Within ωB97M-V/SMD//B3LYP-D4, the aqueous cleavage of the Si-Si bond of SiH2(OH)-Si(OH)3 (a cluster model of silicon) by HF2⁻ (3 further explicit waters, etchant at 1 mol/L, an alternative to the lowest path found, associative path) (remark: this method missed its lab check) is found to have a free energy of activation ΔG_act (25 °C, max. rise from reactants or any prior minimum) of 76.4 kJ/mol.
Within ωB97M-V//ωB97X-D3(BJ), the gas-phase reaction HfCpCl3 + SiF(OH)(OSiH3)2 → Hf(OSiF(OSiH3)2)Cl3 + CpH (second reactant: a molecular model of a silanol beside a fluoride; surface modeled: silica) (remark: not checked against measurements; another of the model's groups binds in the highest saddle, which may lie too low) is found to have a 298 K activation enthalpy for the singlet channel measured from the separated-reactant asymptote of 52.5 kJ/mol.
Within r2SCAN+rVV10, a free-standing rock-salt (Fm-3m) AlN(100) slab with 6 cation layers (zero adsorbate coverage) (remark: not checked against measurements; the k-mesh can miss a band edge) is found to have a depth of the bulk conduction band minimum below the mean vacuum level of the two faces of -0.72 eV.
Within LAK on r2SCAN geometries, an O atom (bonded to 4 In; 2.29 Å from the defect) at interstitial H (charge -1; as H on metal; nearest metals In at 1.9 Å, In at 1.9 Å, In at 2.5 Å, In at 2.8 Å and Zn at 3.3 Å) in amorphous mixed oxide of indium, gallium and zinc in the atomic proportions 5:1:3 (remark: such values missed their lab check; a learned potential made the glass; usually not the lowest form at this charge; the sign means little, as η is near 1) is found to have a ¹⁷O quadrupolar coupling constant C_Q of -3.16 MHz.
the reaction of adsorbed CoCl with adsorbed H to give adsorbed Co and adsorbed HCl on the Co/Si-terminated (110) surface of CoSi₂ was studied in rev-vdW-DF2 (remark: this method missed its lab check), where its activation energy relative to the separately adsorbed reactants equals 0.74 eV.
Ru substituting for Al at the (211) twin boundary in θ-CuAl2 (one solute atom per 0.74 nm²) was studied in r²SCAN (remark: not checked against measurements), where its ΔW_sep per solute atom (Rice-Wang), solute at the most stable site of either fracture surface, negative for embrittlement equals 0.41 eV, its W_sep(segregated) − W_sep(clean), solute at the lowest-energy site on either fracture surface equals 0.09 J m⁻² and its fracture-surface segregation energy, lowest over the sites of both surfaces, relative to substitutional solute in bulk CuAl₂ (negative = attractive) equals -0.71 eV.
the conversion of NH₂* + O* to NH* + OH* on the Si-terminated (011) slab of RhSi in the MnP structure (unit cell with b < a < c) was studied in harmonic transition-state theory on RPBE//rev-vdW-DF2, where its log10 of the forward rate constant in s⁻¹ at 200 °C, per site at unit coverages equals 10.4, its log10 of the forward rate constant in s⁻¹ at 300 °C, per site at unit coverages equals 10.6, its log10 of the forward rate constant in s⁻¹ at 400 °C, per site at unit coverages equals 10.8 and its common logarithm of the rate constant of the back reaction in s⁻¹ per site, at 300 °C and unit coverages equals 12.8.
the MoSi₂(110) surface step Si₃H₈(a) → SiH₃SiH₂SiH₂(a) + H(a) (tetragonal phase, Mo/Si-terminated) was studied in harmonic transition-state theory on r2SCAN+rVV10//rev-vdW-DF2 (remark: the same calculation in rev-vdW-DF2 missed its lab check on barriers; it probably has a faster way to split), where its log10 of the reaction probability per gas-surface collision at 300 °C equals 0.0.
Within RPBE//r2SCAN+rVV10, the reaction Ga* + 3 F* + CO(g) → Ga vacancy + GaF3(CO)(g) at a top Ga atom (originally bonded to 3 F and 2 O) on fluorinated β-Ga2O3(010), with 11.6 F per nm² (1.37 nm² cell) (remark: not checked against measurements; the surface is metastable, as it has a lower form) is found to have an overall reaction energy per atom removed of 1.87 eV.
wurtzite-type AlN with magnesium substituted on 4.17% and hafnium on 4.17% of the cation sites (cell and ions relaxed to zero stress, single Al₄₄Mg₂Hf₂N₄₈ SQS cell) was studied in HSE (remark: the same calculation in r2SCAN+rVV10 missed its lab check), where its kt² equals 9.3 %.
Within LAK on r2SCAN geometries, an In atom (neighbours O at 2.01, 2.08 and 2.10 Å; nearest metal In at 3.16 Å; 1.67 Å from the defect) with the most spin in its sphere at an O vacancy (charge +1; the missing O was bonded to 3 In; nearest metals In at 1.7 Å, In at 2.2 Å, In at 2.3 Å, Ga at 3.1 Å and Zn at 3.4 Å) in amorphous mixed oxide of indium, gallium and zinc in the atomic proportions 2:3:1 (remark: a learned potential made the glass; this form is never the stable one in HSE06) is found to have a s contribution to the local spin moment in the PAW sphere of 0.096 electrons, a p-electron spin moment of the atom within its PAW sphere of 0.080 electrons and an atomic d spin population ρd within the PAW radius of 0.005 electrons.
Within r²SCAN, an O atom (bonded to 1 In and 2 Ga; to 1 In, 2 Ga and 1 Zn without the defect; 2.86 Å from the defect) at interstitial H (charge +1; as a hydroxyl; nearest metals Ga at 2.3 Å, Zn at 2.6 Å, In at 2.8 Å, In at 2.9 Å and In at 3.0 Å) in amorphous InGaZnO4 (remark: such values missed their lab check; a learned potential made the glass; includes a lasting rearrangement of the glass) is found to have a ¹⁷O quadrupolar coupling constant C_Q of 4.39 MHz and an EFG tensor asymmetry of 0.49.
Within transition-state theory on optB88-vdW//r2SCAN+rVV10, the reaction Mo(CO)6 → Mo(CO)5* + CO on Cu2O(100) with 5.6 bridging OH per nm² (a model of copper's native oxide) (1.43 nm² cell, gas at 10 Pa) (remark: r2SCAN+rVV10 missed its lab check on sticking probabilities) is found to have a lg(r_net / s⁻¹) per site, competing pathways excluded, T = 150 °C of -7.0, a lg(r_net / s⁻¹) per site, competing pathways excluded, T = 250 °C of -5.8, a lg(r_net / s⁻¹) per site, competing pathways excluded, T = 350 °C of -5.0 and a lg(r_net / s⁻¹) per site, competing pathways excluded, T = 450 °C of -4.4.
Within PBEsol ΔSCF on HSE06 geometries, an O atom (bonded to 2 Si at 1.62 to 1.70 Å with an angle of 129°; 3.3 Å from the defect's centre; 1.1 Å into the amorphous SiO2 from the Si/SiO2 interface at the channel's lower face) at a Si dangling bond (backed by three Si) (charge -1; 0.3 Å into the Si from the Si/SiO2 interface at the channel's lower face) in a stack of HfO2/SiO2 on Si(001) (model 2) (remark: atoms' shifts narrowly missed their lab check; one small model of the interface) is found to have a ΔBE (O 1s, same atom, with defect minus without) of -0.48 eV, a contribution of initial-state effects to the oxygen 1s XPS shift compared with the same atom without the defect of -0.48 eV and a core-hole screening contribution to the O 1s shift with respect to the same atom in the absence of the defect of 0.00 eV.
The band of the Hf-N stretch of NH2 bonded to Hf and N (mixed with the skeletal bend at NH bonded to Hf and N; one mode per cell) at the reacting site after the step O-HfCl3* + N2H4 → O-HfCl2(NHNH2)* + HCl (earlier: HfCl4 binds at O-H and loses Cl as HCl) on (101)-oriented alpha-cristobalite SiO₂ with 4.9 Q3 Si-OH surface sites per nm² (in-plane cell area of 1.6 nm²) was studied in r2SCAN+rVV10 (remark: the product may have lower forms; less sure, as it couples to atoms that were held), where its relative weight of the specified vibration in the band equals 53 %.
Within DD-PBE0 on r2SCAN+rVV10 geometries, lutetium-doped TiO₂ anatase (2 Lu in place of titanium and 1 vacant oxygen site in 8 formula units) (stress-free P1 structure, lowest-energy arrangement identified) (remark: not checked against measurements; the anatase cell is probably only metastable; the anatase cell is partly reconstructed; 4f levels left out) is found to have a theoretical band gap Eg of 4.69 eV.
Within r²SCAN, S bound to the Si vacancy in RuSi (space group Pm3̄m) (remark: not checked against measurements; the small cell strains the interstitial, raising its energy) is found to have a base-10 logarithm of the number of vacancies per host atom needed to bind half of the sulfur atoms at 100 °C of -58.1, a base-10 logarithm of the number of vacancies per host atom needed to bind half of the sulfur atoms at 400 °C of -32.2 and a base-10 logarithm of the number of vacancies per host atom needed to bind half of the sulfur atoms at 800 °C of -20.2.
Within harmonic transition-state theory on optB88-vdW//rev-vdW-DF2, dissociation of adsorbed H₂O into adsorbed OH and an adsorbed H atom on Si-terminated PtSi(011) (axes b < a < c) (remark: the same calculation in rev-vdW-DF2 missed its lab check on barriers) is found to have a log10(k1/s⁻¹), forward step, T = 200 °C of 10.2, a log10(k1/s⁻¹), forward step, T = 300 °C of 10.6, a log10(k1/s⁻¹), forward step, T = 400 °C of 10.8, a common logarithm of the rate constant of the back reaction in s⁻¹ per site, at 300 °C and unit coverages of -4.5 and a log10 of the reaction probability per gas-surface collision at 300 °C of -1.0.
the gas-phase reaction Al(N(CH3)2)2Cp → Al(N(CH3)2)(CH3N)Cp + CH3 was studied in r2SCAN+rVV10//PBE0-D3(BJ) (remark: not checked against measurements), where its enthalpy of reaction at 298 K equals 311.0 kJ/mol.
the isolated neutral V–Sr diatomic system (lowest state found, V(r)/(Z_1Z_2e²/4πε_0r)) was studied in scalar-relativistic r2SCAN (remark: not checked against measurements; r2SCAN's free V atom has a configuration that isn't the lowest in CCSD(T)), where its screening function χ at an internuclear separation of 0.9 Å equals 0.0139, its screening function χ at an internuclear separation of 1 Å equals 0.00984, its screening function χ at an internuclear separation of 1.1 Å equals 0.00695, its screening function χ at an internuclear separation of 1.2 Å equals 0.00495, its screening function χ at an internuclear separation of 1.3 Å equals 0.00352 and its screening function χ at an internuclear separation of 1.4 Å equals 0.00248.
the association complex formed by WOCl₄ and Al(C₂H₅)₃ in the gas phase before they exchange ligands to yield WO(C₂H₅)Cl₃ and Al(C₂H₅)₂Cl (multiplicity = 1) was studied in ωB97M-V//ωB97X-D3(BJ) (remark: not checked against measurements), where its 298 K enthalpy referenced to the isolated reactants equals -46.5 kJ/mol.
Within B2GP-PLYP-D3(BJ)//ωB97X-D3(BJ), gaseous Ru(acac)(CO)⁺ (singlet, cation of: (acetylacetonato)(carbonyl)ruthenium) is found to have an Eel(S = 1) − Eel(S = 0) of 0.21 eV.
gaseous SiH3(NCO) (name: (isocyanato)silane) was studied in ωB97M-V without VV10//ωB97X-D3(BJ) (remark: not checked against measurements), where its isotropic static electronic polarizability equals 7.28 Å^3.
the gas-phase reaction PH2(OMe) → PH + MeOH was studied in PBE0-D3(BJ) (remark: not checked against measurements), where its enthalpy of reaction at 298 K equals 213.8 kJ/mol and its reaction entropy at 298 K and 1 bar equals 152 J/(mol K).
Mo(C₆H₆)₂ + O₂ + H₂ thermal ALD of Mo on an Mo(110) substrate, reactants dosed in the order listed (doses: 10 Pa for 2 s then 100 Pa for 10 s then 100 Pa for 10 s, with 5 s purges) was studied in a mean-field microkinetic model on RPBE//rev-vdW-DF2 (worse than guessing on published processes) (remark: this model missed its lab check; the model has no sink for the precursor's carbon, so any that stays limits growth; saturation is unsure, as dense layers rebuild the surface; unlimited, CVD-like growth from an endless supply of gas), where its net growth per cycle of molybdenum at a deposition temperature of 200 °C equals 40 atoms/nm².
the cleavage of the Si–O bond in Si(OH)F₂-OH by aqueous H₃PO₄ (3 added explicit waters, c(etchant) = 1 mol/L, along the associative path) was studied in ωB97M-V/SMD//B3LYP-D4 (remark: this method missed its lab check), where its free energy of activation ΔG_act (25 °C, max. rise from reactants or any prior minimum) equals 34.5 kJ/mol, its log10 of the reaction rate per bond in 1/s from the Eyring equation at 25 °C with 1 M etchant equals 6.7 and its log_10 of the per-bond second-order Eyring rate constant (M⁻¹ s⁻¹) at 25 °C in the dilute limit equals 6.7.
An O atom (of a hydroxyl; neighbours In at 2.14 Å (which has 6 O), In at 2.19 Å (6 O), In at 2.39 Å (6 O); H at 0.989 Å; 0.99 Å from the defect) at an O vacancy holding two H (charge +2; as one H on metal and a hydroxyl; the missing O was bonded to 4 In; nearest metals In at 2.0 Å, In at 2.1 Å, In at 2.4 Å, In at 2.6 Å and In at 3.5 Å) in amorphous In-Zn mixed oxide with a molar In-to-Zn ratio of 1:1 was studied in r²SCAN (remark: not checked against measurements; a learned potential made the glass; without the cell's charged background, about 0.2 eV higher per unit of positive charge; with the core hole its sign may differ), where its initial-state O 1s core-level binding energy shift relative to the O average in the defect-free film equals 0.63 eV and its initial-state oxygen 1s core-electron binding energy minus that of the same atom without the defect equals 0.88 eV.
the gas-phase dissociative ionization e⁻ + ClO3F → ClO2F + O⁺ + 2 e⁻ was studied in B2GP-PLYP-D3(BJ)//ωB97X-D3(BJ) (remark: not checked against measurements), where its thermodynamic threshold (T = 0 K) equals 15.64 eV.
Within RPBE + transition-state theory with r2SCAN vibrations, NiSi (space group Pnma) (0.2 atomic percent excess silicon) (remark: the same calculation in r2SCAN missed its lab check on diffusion in compounds; a lower path may exist) is found to have an activation energy for net-transport (non-tracer) diffusion of whole formula units along the b axis at 300 °C of 1.89 eV, a log10 of the mass-transport (not tracer) diffusion coefficient of whole formula units in cm²/s at 100 °C along the b axis of -30.1, a log10 of the mass-transport (not tracer) diffusion coefficient of whole formula units in cm²/s at 300 °C along the b axis of -20.9 and a log10 of the mass-transport (not tracer) diffusion coefficient of whole formula units in cm²/s at 400 °C along the b axis of -18.5.
Within rev-vdW-DF2//r2SCAN+rVV10, the reaction MoOCl4* + H2 → MoHOCl3* + HCl on amorphous Al2O3 with 7.2 OH per nm², carrying the product of MoCl5 → MoCl4* + Cl* (with one of the surface's O pulled off it and onto the Mo in the product's settled form, so that the unit has no bond to the surface) (1.11 nm² cell) (remark: not checked against measurements; one patch of a glass that a learned potential made; the precursor's own reaction is doubtful; the slab has a lower form) is found to have a transition-state energy relative to the adsorbed state of 0.99 eV, an apparent barrier (transition state vs. separated reactants) of 0.93 eV, an E(adsorbed products) − E(separated reactants) of 0.81 eV, a net reaction energy with reactants and products at infinite separation of 1.31 eV and an E_des of the gaseous product of 0.50 eV.
the reactant complex of the gas-phase reaction Hf(N(CH3)2)3Cp + Si(NH2)4 → Hf(NHSi(NH2)3)(N(CH3)2)2Cp + HN(CH3)2 (singlet; second reactant: a molecular model of an amino group; surface modeled: silicon nitride) was studied in ωB97X-D3(BJ), where its length of the Hf–N bond that is cleaved in the reaction equals 2.40 Å, its hafnium-nitrogen bond order from Mayer analysis for the bond that the reaction breaks equals 0.43, its length of the H–N bond that is cleaved in the reaction equals 1.01 Å, its hydrogen-nitrogen bond order from Mayer analysis for the bond that the reaction breaks equals 0.91, its r(Hf–N) for the bond made in the reaction equals 2.40 Å and its Mayer bond order of the new Hf–N bond made by the reaction equals 0.44.
Within RPBE//rev-vdW-DF2, the reaction Ir(EtCp)(cod)* → Ir(EtCp)* + cod* on Si-terminated IrSi(011) (axes b < a < c) (cod: 1,5-cyclooctadiene) (remark: the path may rise further; the barrier may be far too high, as the path may not begin at the reactant's lowest pose; only an estimate, as no saddle converged) is found to have a transition-state energy relative to the gas-phase reactant of 1.13 eV.